Calculated properties

olivine-type Mg2SnS4 by LDA => electron band mass 0.24 m₀
InGaAlAs3 [P1, no. 1] by PBEsol => electron band mass 0.04 m₀
HgMnTe2 [Cm, no. 8] by PBEsol => electron band mass 0.08 m₀
rock salt RbI by PBE+D3(BJ) => electron band mass 0.34 m₀ [observed: electron mass = 0.72 m_e (polaron mass, cyclotron resonance)]
BaS2 [C2/c, no. 15] by r2SCAN (remark: doubtful) => electron band mass 0.44 m₀
BaSrZr2O6 [P4/mmm, no. 123] by LAK => electron band mass 0.52 m₀
Li2TaNbO6 [R-3, no. 148], at p = 6 GPa by PBEsol => electron band mass 0.63 m₀
Sc2Se3 [Pnma, no. 62], (100) plane strained biaxially by -1% by revTPSS (remark: doubtful: the gap is so narrow that the bands may be inverted) => electron band mass 0.63 m₀